First-principles data

1. ligand-exchange equilibrium [ReO3(OH)(H2O)] + H2O2 ⇌ [ReO2(O2)(OH)(H2O)] + H2O in water, ligand, in any protonation state: peroxide: ωB97M-V/C-PCM//B3LYP-D4 with no outer waters (remark: not checked against measurements, and ωB97M-V/SMD's mean absolute error on binding constants is 8.1 log units) log10 of the equilibrium constant at 25 °C -3.0
2. reaction [Sn(OH)4(H2O)2] + C5H8O2 ⇌ [Sn(C5H7O2)(OH)3(H2O)] + 2 H2O in aqueous solution, ligand, in any protonation state: acetylacetonate: ωB97M-V/SMD//B3LYP-D4 with 12 explicit outer waters (remark: not checked against measurements, and ωB97M-V/SMD's mean absolute error on binding constants is 1.8 log units) log10 of the equilibrium constant at 25 °C 4.1, standard Gibbs energy of reaction at 25 °C -23.6 kJ/mol
3. aqueous equilibrium [NbO(OH)4(H2O)]⁻ + C6H6O2 ⇌ [NbO(C6H4O2)(OH)2(H2O)]⁻ + 2 H2O, ligand, in any protonation state: catecholate: ωB97M-V/SMD//B3LYP-D4 with 12 explicit outer waters (remark: not checked against measurements, and ωB97M-V/SMD's mean absolute error on binding constants is 1.8 log units) log10 of the equilibrium constant at 25 °C 7.6, standard Gibbs energy of reaction at 25 °C -43.4 kJ/mol
4. the aqueous equilibrium [Zr(OH)4(H2O)2] + H4SiO4 ⇌ [Zr(H3SiO4)(OH)3(H2O)2] + H2O, ligand, in any protonation state: silicate: PBE0-D3(BJ)/SMD//B3LYP-D4 with no outer waters (remark: not checked against measurements, and ωB97M-V/SMD's mean absolute error on binding constants is 8.1 log units) log10 of the equilibrium constant at 25 °C 4.7
5. reaction of [TaO(OH)4(H2O)]⁻ with H2O2 in water to give [Ta(O2)(OH)4(H2O)]⁻ and H2O, ligand, in any protonation state: peroxide: PBE0-D3(BJ)/SMD//B3LYP-D4 with 12 explicit outer waters (remark: not checked against measurements, and ωB97M-V/SMD's mean absolute error on binding constants is 1.8 log units) log10 of the equilibrium constant at 25 °C 6.7
6. formation of [NbF5(H2O)2] from [NbF4(OH)(H2O)] and HF in aqueous solution: LC-ωPBE-D3(BJ)/SMD//B3LYP-D4 with no outer waters (remark: not checked against measurements, and ωB97M-V/SMD's mean absolute error on binding constants is 8.1 log units) log10 of the equilibrium constant at 25 °C 0.9
7. ligand-exchange equilibrium [Si(OH)4] + C9H7NO ⇌ [Si(C9H6NO)(OH)3] + H2O in water, ligand, in any protonation state: 8-hydroxyquinolinate: PBE0-D3(BJ)/SMD//B3LYP-D4 with no outer waters (remark: not checked against measurements, and ωB97M-V/SMD's mean absolute error on binding constants is 8.1 log units) log10 of the equilibrium constant at 25 °C -3.3
8. the aqueous equilibrium [Si(C2H4NO2)(OH)4]⁻ + C2H5NO2 ⇌ [Si(C2H4NO2)2(OH)3]⁻ + H2O, ligand, in any protonation state: glycinate: r2SCAN-D4/SMD//B3LYP-D4 with 12 explicit outer waters (remark: not checked against measurements, and ωB97M-V/SMD's mean absolute error on binding constants is 1.8 log units) log10 of the equilibrium constant at 25 °C -6.1
9. [RuO(H2O)5]²⁺(aq) + HF(aq) ⇌ [RuF(OH)(H2O)4]²⁺(aq) + H2O: LC-ωPBE-D3(BJ)/SMD//B3LYP-D4 with no outer waters (remark: not checked against measurements, and ωB97M-V/SMD's mean absolute error on binding constants is 8.1 log units) log10 of the equilibrium constant at 25 °C -0.9
10. reaction [Ge(C2O4)(OH)2(H2O)2] + C2H2O4 ⇌ [Ge(C2O4)2(H2O)2] + 2 H2O in aqueous solution, ligand, in any protonation state: oxalate: DLPNO-CCSD(T)/CBS//B3LYP-D4 plus ωB97M-V/SMD solvation with no outer waters (remark: not checked against measurements, and ωB97M-V/SMD's mean absolute error on binding constants is 8.1 log units) log10 of the equilibrium constant at 25 °C 4.3
11. aqueous equilibrium [Sb(OH)4]⁻ + C2H2O4 ⇌ [Sb(C2O4)(OH)2]⁻ + 2 H2O, ligand, in any protonation state: oxalate: DLPNO-CCSD(T)/CBS//B3LYP-D4 plus ωB97M-V/SMD solvation with no outer waters (remark: not checked against measurements, and ωB97M-V/SMD's mean absolute error on binding constants is 8.1 log units) log10 of the equilibrium constant at 25 °C 19.9
12. formation of [ZrCl4(H2O)2] and H2O from [ZrCl3(OH)(H2O)2], Cl⁻ and H⁺ in aqueous solution: PBE0-D3(BJ)/SMD//B3LYP-D4 with no outer waters and a literature proton hydration energy (remark: not checked against measurements, and ωB97M-V/SMD's mean absolute error on binding constants is 8.1 log units) log10 of the equilibrium constant at 25 °C 4.9
13. ligand-exchange equilibrium [Sb(OH)3] + C6H6O2 ⇌ [Sb(C6H4O2)(OH)(H2O)] + H2O in water, ligand, in any protonation state: catecholate: DLPNO-CCSD(T)/CBS//B3LYP-D4 plus ωB97M-V/SMD solvation with no outer waters (remark: not checked against measurements, and ωB97M-V/SMD's mean absolute error on binding constants is 8.1 log units) log10 of the equilibrium constant at 25 °C 1.2
14. reaction [Hf(C2H3O2)(OH)3(H2O)3] + C2H4O2 ⇌ [Hf(C2H3O2)2(OH)2(H2O)2] + 2 H2O in aqueous solution, ligand, in any protonation state: acetate: PBE0-D3(BJ)/SMD//B3LYP-D4 with 12 explicit outer waters (remark: not checked against measurements, and ωB97M-V/SMD's mean absolute error on binding constants is 1.8 log units) log10 of the equilibrium constant at 25 °C 3.9
15. formation of [Sb(C2H6O7P2)(OH)(H2O)2] from [Sb(OH)3] and C2H8O7P2 in aqueous solution, ligand, in any protonation state: 1-hydroxyethane-1,1-diphosphonate: ωB97M-V/SMD//B3LYP-D4 with 12 explicit outer waters (remark: not checked against measurements, and ωB97M-V/SMD's mean absolute error on binding constants is 1.8 log units) log10 of the equilibrium constant at 25 °C 6.7, standard Gibbs energy of reaction at 25 °C -38.5 kJ/mol
16. reaction of [Sb(OH)6]⁻ with HF in water to give [SbF(OH)5]⁻ and H2O: PBE0-D3(BJ)/SMD//B3LYP-D4 with 12 explicit outer waters (remark: not checked against measurements, and ωB97M-V/SMD's mean absolute error on binding constants is 1.8 log units) log10 of the equilibrium constant at 25 °C 3.4
17. [Hf(OH)6]²⁻ + H⁺ + Cl⁻ ⇌ [HfCl(OH)5]²⁻ + H2O in water: PBE0-D3(BJ)/SMD//B3LYP-D4 with no outer waters and a literature proton hydration energy (remark: not checked against measurements, and ωB97M-V/SMD's mean absolute error on binding constants is 8.1 log units) log10 of the equilibrium constant at 25 °C 16.9
18. reaction of [TaF2(OH)4]⁻ with HF in water to give [TaOF3(OH)(H2O)]⁻ and H2O: ωB97M-V/SMD//B3LYP-D4 with 12 explicit outer waters plus a DLPNO-CCSD(T) correction found without them (remark: not checked against measurements, and ωB97M-V/SMD's mean absolute error on binding constants is 1.8 log units) log10 of the equilibrium constant at 25 °C 12.5
19. reaction of [SbF(OH)5]⁻ with HF in water to give [SbF2(OH)4]⁻ and H2O: r2SCAN-D4/SMD//B3LYP-D4 with 12 explicit outer waters (remark: not checked against measurements, and ωB97M-V/SMD's mean absolute error on binding constants is 1.8 log units) log10 of the equilibrium constant at 25 °C 3.9
20. reaction [NbO(OH)3(H2O)2] + C6H8O7 ⇌ [Nb(C6H6O7)(OH)3] + 3 H2O in aqueous solution, ligand, in any protonation state: citrate: ωB97M-V/SMD//B3LYP-D4 with 12 explicit outer waters (remark: not checked against measurements, and ωB97M-V/SMD's mean absolute error on binding constants is 1.8 log units) log10 of the equilibrium constant at 25 °C 4.1, standard Gibbs energy of reaction at 25 °C -23.4 kJ/mol
21. reaction [Ge(OH)6]²⁻ + C4H6O6 ⇌ [Ge(C4H3O6)(OH)3]²⁻ + 3 H2O in aqueous solution, ligand, in any protonation state: L-tartrate: ωB97M-V/C-PCM//B3LYP-D4 with no outer waters (remark: not checked against measurements, and ωB97M-V/SMD's mean absolute error on binding constants is 8.1 log units) log10 of the equilibrium constant at 25 °C 33.6
22. ligand-exchange equilibrium [TaO(OH)3(H2O)2] + C7H6O2 ⇌ [Ta(C7H5O2)(OH)4(H2O)] + H2O in water, ligand, in any protonation state: benzoate: r2SCAN-D4/SMD//B3LYP-D4 with no outer waters (remark: not checked against measurements, and ωB97M-V/SMD's mean absolute error on binding constants is 8.1 log units) log10 of the equilibrium constant at 25 °C 5.6
23. ligand-exchange equilibrium [MoO2(OH)2(H2O)] + C6H6O2 ⇌ [MoO2(C6H5O2)(OH)(H2O)] + H2O in water, ligand, in any protonation state: catecholate: LC-ωPBE-D3(BJ)/SMD//B3LYP-D4 with no outer waters (remark: not checked against measurements, and ωB97M-V/SMD's mean absolute error on binding constants is 8.1 log units) log10 of the equilibrium constant at 25 °C 0.8
24. ligand-exchange equilibrium [Ti(OH)4(H2O)2] + CH2O2 ⇌ [TiO(CHO2)(OH)(H2O)3] + H2O in water, ligand, in any protonation state: formate: r2SCAN-D4/SMD//B3LYP-D4 with 12 explicit outer waters (remark: not checked against measurements, and ωB97M-V/SMD's mean absolute error on binding constants is 1.8 log units) log10 of the equilibrium constant at 25 °C 6.4
25. reaction [TaO(OH)3(H2O)2] + C2H5NO2 ⇌ [TaO(C2H4NO2)(OH)2(H2O)] + 2 H2O in aqueous solution, ligand, in any protonation state: glycinate: r2SCAN-D4/SMD//B3LYP-D4 with 12 explicit outer waters (remark: not checked against measurements, and ωB97M-V/SMD's mean absolute error on binding constants is 1.8 log units) log10 of the equilibrium constant at 25 °C 1.9
26. ligand-exchange equilibrium [Ru(OH)4(H2O)2] + H2O2 ⇌ [Ru(HO2)(OH)3(H2O)2] + H2O in water, ligand, in any protonation state: peroxide: ωB97M-V/SMD//B3LYP-D4 with 12 explicit outer waters (remark: not checked against measurements, and ωB97M-V/SMD's mean absolute error on binding constants is 1.8 log units) log10 of the equilibrium constant at 25 °C 1.4, standard Gibbs energy of reaction at 25 °C -7.8 kJ/mol
27. complex formation in water (C4H6O6 + [MoO4]²⁻ → [MoO2(C4H3O6)(OH)(H2O)]²⁻), ligand, in any protonation state: L-tartrate: r2SCAN-D4/SMD//B3LYP-D4 with no outer waters (remark: not checked against measurements, and ωB97M-V/SMD's mean absolute error on binding constants is 8.1 log units) log10 of the equilibrium constant at 25 °C 11.4
28. reaction [Sn(OH)6]²⁻ + C3H4O4 ⇌ [Sn(C3H2O4)(OH)4]²⁻ + 2 H2O in aqueous solution, ligand, in any protonation state: malonate: ωB97M-V/C-PCM//B3LYP-D4 with no outer waters (remark: not checked against measurements, and ωB97M-V/SMD's mean absolute error on binding constants is 8.1 log units) log10 of the equilibrium constant at 25 °C 20.0
29. reaction [Sn(OH)4(H2O)2] + C2H5NO2 ⇌ [Sn(C2H4NO2)(OH)3(H2O)] + 2 H2O in aqueous solution, ligand, in any protonation state: glycinate: ωB97M-V/SMD//B3LYP-D4 with no outer waters (remark: not checked against measurements, and ωB97M-V/SMD's mean absolute error on binding constants is 8.1 log units) log10 of the equilibrium constant at 25 °C 8.7, standard Gibbs energy of reaction at 25 °C -49.5 kJ/mol
30. the aqueous equilibrium [As(OH)3] + H4SiO4 ⇌ [As(H3SiO4)(OH)2] + H2O, ligand, in any protonation state: silicate: PBE0-D3(BJ)/SMD//B3LYP-D4 with no outer waters (remark: not checked against measurements, and ωB97M-V/SMD's mean absolute error on binding constants is 8.1 log units) log10 of the equilibrium constant at 25 °C -1.1
31. formation of [MoO(NH3)(OH)3(H2O)] from [MoO(OH)3(H2O)] and NH3 in aqueous solution: PBE0-D3(BJ)/SMD//B3LYP-D4 with no outer waters (remark: not checked against measurements, and ωB97M-V/SMD's mean absolute error on binding constants is 8.1 log units) log10 of the equilibrium constant at 25 °C 3.6
32. ligand-exchange equilibrium [TaO(OH)3(H2O)2] + H2O2 ⇌ [Ta(O2)(OH)3(H2O)2] + H2O in water, ligand, in any protonation state: peroxide: r2SCAN-D4/SMD//B3LYP-D4 with 12 explicit outer waters (remark: not checked against measurements, and ωB97M-V/SMD's mean absolute error on binding constants is 1.8 log units) log10 of the equilibrium constant at 25 °C 4.6